First-principles data

We ran r²SCAN+rVV10 on a Ru atom (in C7H9Ru; bonded to 5 C, and to 3 O and Hf of the surface) of the adsorbed product of the step O-H* + Ru(EtCp)2 → O-Ru(EtCp)* + EtCpH on surface-hydroxylated m-HfO₂(1̄11) (2.3 OH_t and 2.3 OH_br per nm²) (coverage 0.76 per nm²) (remark: the product may have lower forms) and found that its shortest bond length Ru-C is 2.14 Å, its longest bond length Ru-C is 2.15 Å, its shortest bond length Ru-O (to the surface) is 2.10 Å, its longest bond length Ru-O (to the surface) is 2.25 Å, its bond length Ru-Hf (to the surface) is 2.83 Å and its height above the adsorbate-free surface's top heavy atom is 0.2 Å.
When a Ru atom (in C8H10O2Ru; bonded to 6 C, and to Ti of the surface) of the adsorbed product of the step Ru(dmbd)(CO)3 → Ru(dmbd)(CO)2* + CO* (dmbd = 2,3-dimethylbutadiene) on bare (100) face of TiN (coverage 0.86 per nm²) is calculated with r²SCAN+rVV10 (remark: the product may have lower forms), the shortest bond length Ru-C is 1.80 Å, the longest bond length Ru-C is 2.29 Å, the bond length Ru-Ti (to the surface) is 2.76 Å and the height above the adsorbate-free surface's top heavy atom is 2.9 Å.
When a Ru atom (bonded to 10 C) of intact adsorbed Ru(EtCp)2 on bare monoclinic ZrO2(-111) (coverage 0.75 per nm²) is calculated with r²SCAN+rVV10, the shortest bond length Ru-C is 2.15 Å, the longest bond length Ru-C is 2.21 Å and the height above the adsorbate-free surface's top heavy atom is 3.5 Å.
When a Ru atom (in C7H11Ru; bonded to 5 C, and to 2 O of the surface) of the adsorbed product of the step O-H* + Ru(EtCp)(dmpd) → O-Ru(dmpd)* + EtCpH (dmpd = 2,4-dimethylpentadienyl) on α-cristobalite SiO2(101) with 4.9 single silanols per nm² (coverage 0.61 per nm²) is calculated with r²SCAN+rVV10 (remark: the product may have lower forms), the shortest bond length Ru-C is 2.07 Å, the longest bond length Ru-C is 2.15 Å, the shortest bond length Ru-O (to the surface) is 2.00 Å, the longest bond length Ru-O (to the surface) is 2.31 Å and the height above the adsorbate-free surface's top heavy atom is 1.1 Å.